Q: What does DFT (r2SCAN) give for an In atom (bonded to 5 O; 3.30 Å from the defect) at interstitial H (charge -1; as H on metal; nearest metals Ga at 1.5 Å and In at 3.3 Å) in a-InGaZnO4 at a low density of 4.75 g/cm³ (remark: not checked against measurements; a learned potential made the glass; usually not the lowest form at this charge; without the cell's charged background, about 0.2 eV higher per unit of positive charge; with the core hole its sign may differ)?
A: The initial-state In 1s binding-energy shift (relative to its element's mean in the defect-free film) is 0.53 eV and the initial-state In 1s binding-energy shift (relative to the same atom without the defect) is 0.08 eV.